First-principles data

LaPdHg (P-62m), (10-10)-oriented surface, 6.7 Å slab | r2SCAN meta-GGA | specific surface energy 1.12 J/m²
Rb2LiAlH6 (Fm-3m), (110)-oriented surface, 11.3 Å slab | HISS (remark: doubtful: it includes the strain energy of another functional's geometry) | specific surface energy 0.35 J/m²
InGa3N2As2 (Cm), (010)-oriented surface, 3.6 Å slab | HSE03 (remark: doubtful: it includes the strain energy of another functional's geometry) | specific surface energy -0.11 J/m²
Mn4AlC2As (P-6m2), (11-20)-oriented surface, 7.3 Å slab | DFT (PBEsol) | specific surface energy 2.13 J/m²
CaZnP (C2/m), (110)-oriented surface, 3.7 Å slab | DFT (PBEsol) | specific surface energy 1.00 J/m²
Mg5ZnGa6 (Immm), (001) surface, 12.7 Å film | DFT (PBEsol) | specific surface energy 0.74 J/m²
WMoGe2Si2 (P4/mmm), (110)-oriented surface, 4.6 Å slab | r²SCAN+SOC (remark: doubtful: it includes the strain energy of another functional's geometry) | specific surface energy 2.01 J/m²
CaAu2Al (Pnma), (100) surface, 7.5 Å film | vdW-DF2 (remark: doubtful: it includes the strain energy of another functional's geometry) | specific surface energy 0.77 J/m²
LaRu2GeN (Cmcm), (100)-oriented surface, 5.9 Å slab | r2SCAN meta-GGA | specific surface energy 1.78 J/m²
MgTi2Pt2 (P4/mbm), (100)-oriented surface, 11.3 Å slab | HSE06 hybrid DFT (remark: doubtful: it includes the strain energy of another functional's geometry) | specific surface energy 2.27 J/m²
Rh4Co (R-3m), (11-20)-oriented surface, 5.3 Å slab | DFT (PBEsol) | specific surface energy 2.87 J/m²
Mg2NbPd3 (P4/mmm), (110)-oriented surface, 8.2 Å slab | SG4 (remark: doubtful: it includes the strain energy of another functional's geometry) | specific surface energy 1.70 J/m²
CuSbS (Pnma), (010)-oriented surface, 5.9 Å slab | r2SCAN meta-GGA | specific surface energy 0.39 J/m²
LaRuPdSi2 (I-4m2), (100) surface, 12.3 Å film | PET-MAD-S 1.6 (machine-learned potential) | specific surface energy 1.63 J/m²
Ba3LaS4 (P2/c), (110)-oriented surface, 11.1 Å slab | PET-MAD-S 1.6 (machine-learned potential) | specific surface energy 0.58 J/m²
CaBSi (P-6m2), (11-20)-oriented surface, 10.6 Å slab | r²SCAN+rVV10 (remark: doubtful: it includes the strain energy of another functional's geometry) | specific surface energy 1.67 J/m²
Ag2AlBO4 (I-4), (100)-oriented surface, 12.0 Å slab | r²SCAN+rVV10 | specific surface energy 1.80 J/m²
Ru2Ir2CuAl3 (R-3m), (11-20)-oriented surface, 6.3 Å slab | r2SCAN meta-GGA | specific surface energy 2.44 J/m²
FeCo2Ni (P4mm), (110)-oriented surface, 7.0 Å slab | HSE06 hybrid DFT (remark: doubtful: it includes the strain energy of another functional's geometry) | specific surface energy 1.83 J/m²
HfTa2Nb2C5 (C2/m), (100)-oriented surface, 10.6 Å slab | r2SCAN meta-GGA | specific surface energy 2.41 J/m²
BeZn2Te3 (P3m1), (11-20)-oriented surface, 4.2 Å slab | DFT (PBEsol) | specific surface energy 0.29 J/m²
CoNi4Cu5 (C2/m), (100)-oriented surface, 18.6 Å slab | r2SCAN meta-GGA | specific surface energy 2.14 J/m²
Rb2TeCl6 (rubidium hexachlorotellurate) (I4/m), (101)-oriented surface, 17.7 Å slab | WC (remark: doubtful: it includes the strain energy of another functional's geometry) | specific surface energy 0.04 J/m²
Cr2FeAl (F-43m), (110)-oriented surface, 4.0 Å slab | r2SCAN meta-GGA (remark: doubtful) | specific surface energy 1.78 J/m²